Computed values

compound & symmetry & case & method & remark & result \\
\hline
tetragonal O3SrTi & - & vanadium at the Ti position, charge -1, spin 1, about C1 symmetry, nucleus: O with 1 Ti at 1.88 Å, 1 V at 1.99 Å and 3 Sr at 2.66 to 2.76 Å, 1.99 Å from the atom with the most spin, mean of 2 alike & hybrid DFT (HSE06) & some of the distortion may be the host's own & smallest-magnitude principal value of the ¹⁷O hyperfine tensor 1.51 MHz; ¹⁷O A-tensor eigenvalue of intermediate magnitude 3.76 MHz; largest-magnitude principal value of the ¹⁷O hyperfine tensor 5.29 MHz; core-polarization contribution to the ¹⁷O isotropic hyperfine coupling constant -0.69 MHz \\
orthorhombic B4Co2Mo & Immm, orthorhombic & orientation-averaged, single crystal, diffuse surface scattering (p = 0) & RPBE + a Boltzmann size-effect model & not checked against measurements; its bulk resistivity comes from a calculation that missed its lab check & film resistivity ρ at t = 5 nm, T = 295 K 28.2 μΩ·cm; film resistivity ρ at t = 10 nm, T = 295 K 20.7 μΩ·cm; film resistivity ρ at t = 20 nm, T = 295 K 16.7 μΩ·cm; film resistivity ρ at t = 50 nm, T = 295 K 14.1 μΩ·cm \\
diamond-cubic Ge & Fd-3m, cubic & C–Bi defect pair (C_Ge–Bi_Ge), at the measured lattice, charge -1, C3v symmetry, local vibrational mode: the highest of 2, 2-fold degenerate & DFT (r2SCAN) & the structure may be metastable in r2SCAN; may depend on the cell's size and k-points & fraction of the mode's kinetic energy localized on the defect's C atom 0.93; mode KE fraction on one Ge at 2.02 Å from defect C (max. of 3 values) 0.02; fraction of the mode's kinetic energy on a Ge atom 2.02 Å from the defect's C atom (2nd largest fraction among 3 such atoms) 0.02; 3rd largest fractional contribution to the mode kinetic energy among the 3 Ge neighbors 2.02 Å away from the C of the defect 0.02 \\
B-Nb2O5 & C2/c & interstitial Pt, with the pure elements as reservoirs & rev-vdW-DF2 with HSE06 band edges & a lower state may be missing; an unsure finite-size correction; not checked against measurements & defect formation energy at mid-gap 0.94 eV; favoured charge state with the Fermi energy at the middle of the band gap 4 e \\
amorphous In-Ga-O with In:Ga = 1:5 & - & O atom (bonded to 1 In and 3 Ga; to 3 Ga without the defect; 3.41 Å from the defect) at an O vacancy (charge +2; the missing O was bonded to 2 In and 2 Ga; nearest metals Ga at 1.7 Å, Ga at 2.2 Å, In at 2.5 Å, In at 2.9 Å and Ga at 3.1 Å) & DFT (r2SCAN) & such values missed their lab check; a learned potential made the glass; includes a lasting rearrangement of the glass & ¹⁷O quadrupolar coupling constant C_Q 3.00 MHz; EFG tensor asymmetry 0.53 \\
Mg on Ta's site in amorphous Ta75Si25 & - & mean over sites & RPBE on r2SCAN geometries & not checked against measurements; a learned potential made the glass & formation energy of the substitutional atom, bulk Mg and Ta references 1.07 eV \\
Si-O bond-breaking step in wet etching of Ti silicate by aqueous HF2⁻ (cluster model SiF3-OTi(OH)3) & - & 3 additional explicit water molecules, 1 M etchant, associative mechanism & LC-ωPBE-D3(BJ)/SMD//B3LYP-D4 & this method missed its lab check; the change with temperature is unreliable; the metal has fewer neighbors than in many solids, so may react far more easily than its film; the metal may hold too few waters; forms with a further bridge, which can be much lower, were left out & common logarithm of the transition-state theory (TST) rate per bond per second in 1 molar etchant at 80 °C 4.2 \\
thermal (plasma-free) ALD of W on W(110), WCl6 + CH3CH(CH3)OH chemistry & - & doses: 10 Pa for 2 s then 100 Pa for 10 s, with 5 s purges & a mean-field microkinetic model on optB88-vdW//rev-vdW-DF2 (worse than guessing on published processes) & this model missed its lab check; no growth of W, with solid WCl4 favoured; that may be false, as this functional puts deposition too far uphill & net number of W atoms deposited per unit area per cycle at 100 °C 0.00 atoms/nm² \\
a-InGaZnO (In:Ga:Zn = 4:1:1) & - & O atom (bonded to 3 In and 1 Zn at 2.02 to 2.18 Å), defect-free, melt-quenched sample 5 & HSE06 on r2SCAN geometries & such values missed their lab check; a learned potential made the glass & ¹⁷O quadrupolar coupling constant C_Q -2.65 MHz \\
a-InGaZnO (In:Ga:Zn = 1:1:4) & - & metal with a share of the trapped electrons at interstitial H (charge -1; with two electrons trapped on metals) & HSE06 ΔSCF on r2SCAN geometries & not checked against measurements; a learned potential made the glass; without the cell's charged background, about 0.2 eV higher per unit of positive charge; most sites may ionize in a larger cell; some sites aren't minima in HSE06; some sites include a lasting rearrangement of the glass; most sites are probably less stable than at charge +1 & Ga 2p ⟨ΔEb⟩ over 5 Ga sites (zero at the mean Ga binding energy of the film without defects) -0.68 eV; minimum Ga 2p core-level binding-energy shift over 5 Ga sites (relative to the Ga mean in the defect-free film) -1.37 eV; Ga 2p core-level binding energy shift relative to the Ga average in the defect-free film (maximum over 5 sites where the atom is Ga) 0.02 eV \\
SiH2I* on Co/Si-terminated CoSi(100) bearing 1.3 pre-adsorbed N,N′-diisopropylacetamidinate (iPr-amd) ligands per nm² & - & 1.56 nm² cell, iPr-amd: N,N'-diisopropylacetamidinate & RPBE//rev-vdW-DF2 & the same calculation in rev-vdW-DF2 missed its lab check on clean surfaces & ΔE_form with SiH4, HI and H2 gases as the energy reference -1.48 eV \\
Si2H6(ads) → SiH3SiH2(ads) + H(ads) on MoSi2(112) (tetragonal, Si termination, Br precoverage 6.5 nm⁻²) & - & 1.24 nm² surface supercell & harmonic transition-state theory on RPBE//rev-vdW-DF2 & the surface itself rearranges; the layer rearranges into a higher form than its reference, and a lower one may exist; the layer has a lower arrangement that the search missed & common logarithm of the rate constant of the back reaction in s⁻¹ per site, at 300 °C and unit coverages 2.0 \\
α-cristobalite SiO2(101) slab with a surface F density of 4.9 atoms/nm² & - & F atom (in CF2; bonded to C; one of 2 alike) of reacted CF2 (turned into CF3 (with F from the slab, on Si)), 0.61 nm⁻² coverage & r2SCAN+rVV10 & other products may be lower & F-C bond distance 1.35 Å; height above the topmost non-hydrogen atom of the adsorbate-free surface 0.7 Å \\
gaseous ZnEt(iBu) & - & name: ethyl(isobutyl)zinc & G0W0@ωB97X-D3(BJ)//ωB97X-D3(BJ) & not checked against measurements & negative of the energy of occupied level 20 relative to vacuum, counted from the highest, degenerate levels grouped 25.2 eV \\
entrance-channel complex of the protolysis MoI4(g) + (CH3)2NNH2(g) → Mo(CH3N(CH3)NH)I3(g) + HI(g) & - & S = 1 & PW6B95-D3(BJ)//ωB97X-D3(BJ) & not checked against measurements & enthalpy relative to the separated reactants at 298 K -85.4 kJ mol⁻¹ \\
isolated Ta atom adsorbed on the basal plane of single-layer 1T-HfS2 & - & - & r2SCAN+rVV10 & - & shortest distance to an S atom at the most stable adsorption site 2.34 Å; vertical adatom height in the most favourable adsorption site, referenced to the clean surface's outermost atom 0.79 Å; QTAIM (Bader) charge at the minimum-energy site 1.08 e; Hirshfeld spin moment (absolute value) of the adsorbed atom at its global-minimum adsorption site 0.43 μB \\
a-InGaZnO (In:Ga:Zn = 2:3:1) & - & O atom (bonded to 1 In and 2 Ga at 1.87 to 2.17 Å), defect-free, melt-quenched sample 4 & DFT (r2SCAN) & such values missed their lab check; a learned potential made the glass & ¹⁷O quadrupolar coupling constant C_Q 4.54 MHz; EFG tensor asymmetry 0.10 \\
4H-CSi & P6_3mc, hexagonal & Mg–Mg defect pair (Mg_Si–Mg_Si), 4H polytype, charge -1, spin 3/2, on the hexagonal site of Si and the quasi-cubic site of Si, about C1 symmetry, nucleus: Mg with 4 C at 2.05 to 2.15 Å, part of the defect, 2.09 Å from the atom with the most spin & PBEsol on HSE06 geometries & the isotropic part lacks core polarization & isotropic part of the ²⁵Mg hyperfine tensor 1.46 MHz; b(²⁵Mg) = (A∥ − a)/2 -0.63 MHz \\
h-BN & P6_3/mmc, hexagonal & C–Be defect pair (C_B–Be_B), at the measured lattice, charge 0, Cs symmetry, local vibrational mode: the only one & DFT (r2SCAN) & may lie within the host's longitudinal optical band & harmonic vibrational frequency 1563 cm⁻¹ \\
gas-phase abstraction Rh(MeCp)(chd) + CH3 → Rh(cyclo[C(CH2)CHCHCHCH])(chd) + CH4 & - & chd: 1,3-cyclohexadiene & transition-state theory with Eckart tunneling on ωB97M-V//ωB97X-D3(BJ) & not checked against measurements & log₁₀[k∞(100 °C)/(cm³ molec⁻¹ s⁻¹)] -19.0; log₁₀[k∞(200 °C)/(cm³ molec⁻¹ s⁻¹)] -18.0; log₁₀[k∞(300 °C)/(cm³ molec⁻¹ s⁻¹)] -17.2; log₁₀[k∞(400 °C)/(cm³ molec⁻¹ s⁻¹)] -16.6 \\
C-type Dy2O3 & - & Ce at the Dy position (Ce_Dy), substitutional site 8a, coordination number 6 with O ligands, mean bond length at the site 2.28 Å & r2SCAN with HSE06 band edges & less sure for a partly filled d or f shell; the host's gap may be too narrow; not checked against measurements & (+1/0) level relative to the valence band maximum 3.42 eV; donor ionization energy (+1/0) 2.03 eV \\
sinoite (N2OSi2) & - & P–Al defect pair (P_Si–Al_Si), charge -1, spin 1/2, about C1 symmetry, nucleus: P with 1 O at 1.61 Å and 3 N at 1.71 to 1.89 Å, part of the defect and with the most spin & DD-PBE0 on HSE06 geometries & this charge is never the stable one & Voronoi spin population of the atom 0.446 electrons \\
interstitial B hopping along the Σ5 (210)[001] symmetric tilt grain boundary in RuAl with the CsCl structure & - & - & DFT (r2SCAN) & not checked against measurements & migration barrier along [001] 0.78 eV; migration barrier along [1-20] 2.62 eV; minimum migration barrier over directions, relative to the bulk value -0.60 eV; migration barrier in the easiest direction minus the bulk's, plus the segregation energy -1.80 eV \\
wurtzite AlN & P6_3mc, hexagonal & Li at the Al position (Li_Al), total spin moment of 1 μB in the -1 charge state and 0 μB in the -2 charge state & HSE06 + one-dimensional multiphonon theory & from an extrapolated curve; other routes probably dominate; such values missed their lab check badly, and real capture can be far faster & direct nonradiative multiphonon hole capture cross section at T = 300 K, initial charge state -2 1.5e-15 cm²; direct nonradiative multiphonon hole capture cross section at T = 150 K, initial charge state -2 2.3e-15 cm²; direct nonradiative multiphonon hole capture cross section at T = 450 K, initial charge state -2 1.8e-15 cm²; hole capture coefficient Cp at 300 K by direct multiphonon capture, initial charge state -2 1.4e-08 cm³/s; Ea(σp) near 300 K, q = -2 before capture 0.00 eV \\
reaction Ir(EtCp)(chd)* + O* → Ir(cyclo[C(CHCH3)CHCHCHCH])(chd)* + OH* on Ir(211) precovered with 7.7 O per nm² & - & 1.82 nm² cell, chd: 1,3-cyclohexadiene & rev-vdW-DF2 & this method missed its lab check on clean surfaces' barriers; the clean surface's cell may differ in width & transition-state destabilization relative to the clean surface, both energies referenced to the gas (positive = less stable) 3.69 eV \\
F/Si(100) at a coverage of 13.5 atoms/nm² (starting from the clean p(2×2) buckled-dimer surface) & - & one impact of a neutral 50 eV Ar atom, incident along the normal, on a line that passes 1.99 Å from F 0.9 Å above the top and 1.23 Å from F 0.2 Å below the top, slab at 0 K, depths below the host's highest atom, negative above it & r2SCAN molecular dynamics & one trajectory, not a mean & depth of the projectile at t = 0.8 fs -3.55 Å; depth of the projectile at t = 5 fs -2.90 Å; depth of the projectile at t = 9.2 fs -2.25 Å; depth of the projectile at t = 13.4 fs -1.60 Å; depth of the projectile at t = 17.8 fs -0.95 Å; depth of the projectile at t = 21.5 fs -0.44 Å \\
Nd-doped tetragonal (P42/nmc) ZrO2 with Nd on 6.25% of cation sites and compensating vacancies on 1.56% of O sites & - & film constrained in plane to the (111) net of the polar phase, biaxially strained by -2%, own lowest-energy orientation, alloy modeled by one Zr30Nd2O63 SQS & r2SCAN+rVV10 & - & mean Bader charge on Nd atoms 2.22 e; mean Bader charge on Zr atoms 2.69 e; mean Bader charge on O atoms -1.35 e \\
wurtzite OZn & P6_3mc, hexagonal & Ru at the Zn position (Ru_Zn), total magnetization (μB): 0 for q = +2, 1 for q = +1, metastable minimum for q = +1 & DFT (r2SCAN) & a lower electronic state was found; such barriers missed their lab check, and real ones can be far lower & hole capture barrier Eb (classical, CCD, initial charge state q = +1) 0.00 eV \\
2H-MoSe2 (P63/mmc) with Sb on 6.25% of the Se sites (2.0×10²¹ cm⁻³) & - & bulk layered crystal, periodic array of neutral dopants, at the undoped r2SCAN+rVV10 lattice, no spin-orbit coupling & HSE06 on r2SCAN+rVV10 geometries & this method missed its lab check & theoretical ΔEg (undoped host, same hole density, jellium background) -0.051 eV \\
free-standing (101) slab of polar orthorhombic (Pca21) HfO2 with 8 cation layers & - & polar c axis, -1.5% in-plane biaxial strain, unpassivated & r2SCAN+rVV10 & not checked against measurements; it may have no barrier to the lower form; only metastable & average metal–oxygen bond distance for O bonded to 2 cations at the negatively poled surface 1.98 Å; average partial charge (Bader) of O with cation coordination number 2 at the negative polar surface -1.23 e; average metal–oxygen bond distance for O bonded to 3 cations at the negatively poled surface 2.10 Å; average partial charge (Bader) of O with cation coordination number 3 at the negative polar surface -1.30 e \\
the aqueous cleavage of the Si-O bond of Si(OSiH3)F2-OSiH3 (a cluster model of SiO2) by F⁻ & - & 1 further explicit water, etchant at 1 mol/L, associative path & r2SCAN-D4/SMD//B3LYP-D4 & this method missed its lab check; in ωB97M-V/SMD it lies below a neighboring minimum, so is no barrier from that side; with so few waters the separated reactants lie too high, so the etchant seems too reactive & Gibbs free energy of TS2 (Si–O bond formation) relative to the separated reactants at 25 °C -26.9 kJ mol⁻¹ \\
a single Co adatom at a close-packed step of Ta(110) & - & - & transition-state theory on r2SCAN+rVV10 with PBEsol's prefactor & this method missed its lab check on barriers; functionals disagree on its spin; the slab's magnetism may be an artefact; the prefactor is assumed, and may be tenfold off & step-down rate per path via exchange with a step-edge atom at 25 °C 6.2 s⁻¹; step-down rate per path via exchange with a step-edge atom at 100 °C 1300 s⁻¹; step-down rate per path via exchange with a step-edge atom at 250 °C 570000 s⁻¹; step-down rate per path via exchange with a step-edge atom at 400 °C 1.7e+07 s⁻¹ \\